According to HSE06, Ba_{Hf} in monoclinic HfO2 (N↑ − N↓ equivalent to 1 μB at q = +1 and 0 μB at q = 0) (remark: such energies were too low in their lab check) has a vertical emission energy if radiative (electron capture at charge +1) of 3.56 eV.